Calculated properties

PtCdAg3 (Cm) by RPA@r2SCAN → heat of formation -0.1 eV/atom
K4Au4Se7S (Imm2) by PBEsol → cell volume per atom 27 Å³ per atom
Mg3In2Ga (Cmmm) by SevenNet-l3i5 (machine-learned potential) → lowest Γ-point phonon frequency excluding acoustic modes (imaginary reported as negative) 52.23 cm^-1
W3Ru3Pt2 (Pmmm, #47), Pt(W) (q = 0) (next to 4 Pt, 4 Ru and 4 W), 32-atom supercell by HSE06 → electronic density of states near the Fermi level (within about 0.4 eV) 0.422 states/eV per atom
Cd5HgTe6(1 0 0) (C2, #5), d_slab = 20.7 Å by TM → theoretical band-gap energy 1.0 eV
Cu4Al, (110) film, about 12 Å thick ({210} on the underlying cubic axes), with Ni for the outermost Cu by optPBE-vdW → work function φ 4.7 eV
MgBe3C4N8 (I222) by PET-OMat-S (machine-learned potential) → incompressibility 103 GPa
Si4GeSn3 (R3), neutral Sn-on-Ge antisite, 32-atom cell by PBEsol → electronic density of states near the Fermi level (within about 0.4 eV) 0.322 states/eV per atom
InAlAsSb (Pmn2_1, #31), As(Al) (q = 0), 32-atom supercell, referenced to the pure elements by MACE-MPA-0 (machine-learned potential) → E_form 1.3 eV
Rh2InSn(1 0 0) (I4/mmm, #139), d_slab = 6.5 Å by WC → electronic density of states near the Fermi level (within about 0.2 eV) 0.724 states/eV per atom
PdTa2Te6 (C2/m, #12), V(Te) (q = 0) (site 1 of 3), 27-atom supercell by r2SCAN+rVV10 → electronic density of states near the Fermi level (within about 0.4 eV) 0.376 states/eV per atom
Cu2HgGeTe2S2 (Pmn2_1, #31) by WC (remark: doubtful: it includes the strain energy of another functional's geometry) → heat of formation -0.2 eV/atom
TiHfCN(1 1 0) (P4/mmm, #123), d_slab = 6.6 Å by BLYP (remark: doubtful: it includes the strain energy of another functional's geometry) → γ_surf 1.1 J/m2
SrLaTi2O6 (Pmn2_1, #31), Sr(La) (q = 0), 40-atom supercell, referenced to the pure elements by HSE06 (remark: doubtful: it includes the strain energy of another functional's geometry) → E_form 0.0 eV
SrThCl6(10-10) (R-3, #148), d_slab = 7.8 Å by HSE06 → electron affinity (EA) 3.0 eV
YIrAl4Si2 (P4/mmm, #123), Zn(Al), sublattice concentration 1/16 by PBEsol (remark: doubtful) → substitutional energy 0.3 eV
Al5P2As2Sb(11-20) (R3m, #160), d_slab = 8.0 Å by revTPSS → electron affinity (EA) 4.3 eV
ScTaS4 (P2/m, #10), freestanding sheet, 2 monolayers by sX-LDA (remark: doubtful: this k-mesh is coarse for a metal) → electron affinity (EA) 6.3 eV
Au8Al(1 0 0) (C2/m, #12), d_slab = 17.6 Å by vdW-DF3-opt2 → work function φ 5.2 eV
BaAu5 (P6/mmm), (10-10) surface, 4.0 Å film by HISS → theoretical band-gap energy 0.0 eV; vs lab value: bulk BaAu5 (P6/mmm): band gap 0 eV (a metal, no gap)
mitrofanovite Pt3Te4 (R-3m, #166), Sc(Pt) (next to 3 Pt and 3 Te), sublattice concentration 1/12 by PBEsol → substitutional energy -1.0 eV
HfMnIrRh (F-43m, #216), Hf(Rh) (q = 0), 32-atom supercell, referenced to the pure elements by r2SCAN → E_form 2.5 eV
Ti5Mn4Co (P4/mmm, #123), V(Ti) (q = 0) (site 1 of 3), 40-atom supercell by r2SCAN (remark: doubtful) → mean outward relaxation of the nearest neighbours around the defect -0.179 angstrom, maximum displacement of a host atom from its unrelaxed position 0.185 angstrom
TiNb3C2N2 (I4/mmm), neutral N interstitial, 32-atom cell by OFR2 → electronic density of states near the Fermi level (within about 0.4 eV) 0.382 states/eV per atom
PtNi5Sn2 (I4/mmm, #139), Pb(Sn), sublattice concentration 1/8 by PBEsol → electronic density of states near the Fermi level (within about 0.4 eV) 0.750 states/eV per atom
Ni2Cu(0 0 1) (I4_1/amd, #141), d_slab = 15.7 Å by HISS (remark: doubtful: it includes the strain energy of another functional's geometry) → γ_surf -1.0 J/m2
Ag6Au2Al (Immm, #71) by r2SCAN → heat of formation -0.1 eV/atom
Mg3HgTe2Se2 (Cmm2, #35) by HSE06 → arithmetic mean of the Voigt and Reuss shear moduli 15.35 GPa, E_Hill 41.09 GPa, mixing energy relative to Mg3HgTe4 and Mg3HgSe4 in the P-43m structure 15.80 meV atom⁻¹, ν_VRH 0.339, longitudinal sound velocity v_l (polycrystalline) 3.664 km/s, isotropic aggregate V_S 1.809 km/s
tetragonal YSi2, Re(Si), sublattice concentration 1/20 by r2SCAN+SOC (remark: doubtful: it includes the strain energy of another functional's geometry) → substitutional energy -0.1 eV
Ca3Cu3Zn8 (C2/m), neutral Zn vacancy (5-fold site), 28-atom cell by LDA → electronic density of states near the Fermi level (within about 0.4 eV) 0.447 states/eV per atom
SrMgAg, film with its surfaces parallel to the (100) planes, thickness t ≈ 9 Å (ordered-cell indices), Cu substitution at the outermost Ag sites by HSE06 → work function φ 2.9 eV
HfHgGa2 (C2/m, #12) by MVS → theoretical band-gap energy 0.0 eV